| compound | symmetry | system | method | substitutional energy [eV] |
|---|---|---|---|---|
| TiPtS4 | P-3m1 | Rh substituting for Pt, 1 in 6 | r2SCAN+D3(BJ) | 0.05 |